Calculated properties

sphalerite zinc(II) selenide, Fe at an interstitial site (Fe_i), q = +1, spin state 2S = 3 by PBEsol (partly with r2SCAN force constants) + T-matrix (remark: not checked against measurements; the defect's scattering is probably a little low; a charged defect's resonance can depend on the cell's size; leaves out scattering by the defect's spin or reorientation) => lowest resonant phonon-scattering frequency (sharp or broad, from the scattering phase shifts) 1.4 THz
AlN(10-10) with 1 ML NH2 atop surface Al and 1 ML H atop surface N (one per site), band of the scissor of NH2 bonded to Al (the lower in wavenumber of 2 such; 2 modes per cell) at the reacting site after the step N-H* + N-Hf(NH2)3* → (N)2Hf(NH2)2* + NH3 (earlier: HfCl4 binds at N-H and loses Cl as HCl, then NH3 replaces the grafted group's Cl with NH2, releasing HCl (three times)), in-plane cell area of 0.9 nm² by r2SCAN+rVV10 (remark: the product may have lower forms) => harmonic wavenumber of the band's lowest mode 1500 cm-1, harmonic wavenumber of the band's highest mode 1506 cm-1
V_O near the orthorhombic Hf0.5Zr0.5O2(100)/amorphous Al2O3 interface, 4.2 Å into the amorphous Al2O3 from interface 1, at a site bonded to 3 Al, Fermi level at the VBM of orthorhombic Hf0.5Zr0.5O2, against O2 molecules by HISS (remark: one site in one model; not converged with the cell's size; a lower structure may be missing; not checked against measurements) => formation energy (charge +2) -1.72 eV
In-Ga-Zn oxide (amorphous, 2:3:1 metal atomic ratio), In atom (bonded to 5 O; 3.59 Å from the defect) at interstitial H (charge -1; as H on metal; nearest metals Zn at 1.7 Å, Zn at 2.0 Å, In at 2.4 Å, In at 2.8 Å and Ga at 3.6 Å) by DFT-r2SCAN (remark: such values missed their lab check, which had only other elements; a learned potential made the glass; usually not the lowest form at this charge; includes a lasting rearrangement of the glass) => quadrupole coupling C_Q of ¹¹⁵In 200 MHz, field-gradient asymmetry η 0.78
In-Ga-Zn oxide (amorphous, 1:4:1 metal atomic ratio), O atom (bonded to 1 In and 2 Ga; 3.88 Å from the defect) at an O vacancy (charge +2; the missing O was bonded to 3 Ga; nearest metals Ga at 1.6 Å, Ga at 2.3 Å, Ga at 3.0 Å, Ga at 3.2 Å and Ga at 3.3 Å) by DFT-r2SCAN (remark: such values missed their lab check; a learned potential made the glass; includes a lasting rearrangement of the glass) => quadrupole coupling C_Q of ¹⁷O 5.86 MHz, field-gradient asymmetry η 0.34
gaseous AsH2(NHMe), name: (methylamino)arsine by binary-encounter-Bethe (BEB) theory on Hartree-Fock orbitals with an ωB97M-V threshold (remark: this method missed its lab check) => peak total electron-impact ionization cross section 9.95 Å²
the reactant complex of the gas-phase ligand exchange WHF5 + BH3 → WH2F4 + BH2F, singlet by PBE0-D3(BJ)//ωB97X-D3(BJ) (remark: not checked against measurements) => enthalpy at 298 K relative to the separated reactants -124.0 kJ/mol
surface obtained by adding 3.6 H atoms per nm² to bare Mo(110), recoil ejection of H from the surface, 0.84 nm² slab at 0 K, outermost H with 3 bonds to substrate Mo, launched at 3.306 eV along the outward normal, single run by r2SCAN molecular dynamics => kinetic energy of the H along the normal (at 2.19 fs) 2.82 eV, kinetic energy of the H along the normal (at 4.71 fs) 1.83 eV, kinetic energy of the H along the normal (at 7.39 fs) 1.02 eV, kinetic energy of the H along the normal (at 11.99 fs) 0.44 eV, kinetic energy of the H along the normal (at 18.72 fs) 0.21 eV
near-interface H_i at the GaN(1-100)/SiO2 interface, host a-SiO2, depth from interface 1: 3.3 Å, bonded neighbors: 1 O at q = +1, 1 Si at q = -1 by DFT-r2SCAN (remark: one site in one model; its depth differs with its charge; the same calculation in HSE06 missed its lab check) => effective correlation energy U (charge 0) -3.16 eV
GeS2 in non-crystalline form, reaction S-S + H2 → S-H + H-S of one molecule with one S-S bond, for the bond with the lowest-lying transition state identified by PBE0-D3(BJ) on r2SCAN+rVV10 geometries (remark: barely checked against measurements; a learned potential made the glass; probably about 0.2 eV too low, to judge by coupled cluster on molecules) => activation barrier (from the molecule's lowest state beside the bond) 2.24 eV
C-type dysprosia, Ge dopant on a Dy site, Wyckoff 8a site with 6 O neighbours, mean distance 2.28 Å, under the most favourable growth conditions, Δμ_Ge = 0 eV and Δμ_Dy = -4.83 eV relative to the elemental phases by r2SCAN with HSE06 band edges (remark: the guest's 4f shell is frozen; not checked against measurements) => formation energy with Fermi level at valence band top (charge +1) -1.35 eV, formation energy with Fermi level at valence band top (charge 0) 2.82 eV, formation energy with Fermi level in mid gap 1.38 eV
In-Ga-Zn oxide (amorphous, 1:3:6 metal atomic ratio), O atom (bonded to 2 Ga and 1 Zn; 2.94 Å from the defect) at an O vacancy with one H 2.3 Å away (charge -1; as H on metal; the missing O was bonded to 1 Ga and 3 Zn; the metals nearest to the vacant site are Ga at 1.5 Å, Zn at 1.7 Å, Zn at 1.7 Å, Zn at 2.6 Å and In at 3.4 Å) by DFT-r2SCAN (remark: such values missed their lab check; a learned potential made the glass; metals trap two of the electrons, and in HSE06 such forms are almost never as stable as charge +1) => quadrupole coupling C_Q of ¹⁷O 4.52 MHz, field-gradient asymmetry η 0.53